Computed values

We ran DD-PBE0 on HSE06 geometries on a vacancy of Ga in zinc-blende GaAs in F-43m (charge 0, spin 3/2, about C3v symmetry) and found that its net spin on all the As atoms is 2.55 electrons and its net spin on all the Ga atoms is 0.45 electrons.
When As_Si-Nᵢ in 4H-carborundum (4H polytype, charge +1, spin 1/2, on the quasi-cubic site of Si, about C1 symmetry) is calculated with hybrid DFT (HSE06), the net spin on all the As atoms is 0.00 electrons, the net spin on all the C atoms is 0.83 electrons, the net spin on all the N atoms is 0.08 electrons and the net spin on all the Si atoms is 0.10 electrons.
When As_Si-P_Si in low quartz (silicon dioxide) (charge +1, spin 1/2, about C1 symmetry) is calculated with PBEsol on HSE06 geometries (remark: this charge is never the stable one), the net spin on all the As atoms is 0.36 electrons, the net spin on all the O atoms is 0.61 electrons, the net spin on all the P atoms is 0.01 electrons and the net spin on all the Si atoms is 0.01 electrons.
When As_N-V_N in wurtzite gallium(III) nitride (charge 0, spin 1/2, about Cs symmetry) is calculated with r2SCAN on HSE06 geometries, the net spin on all the As atoms is 0.00 electrons, the net spin on all the Ga atoms is 0.62 electrons and the net spin on all the N atoms is 0.38 electrons.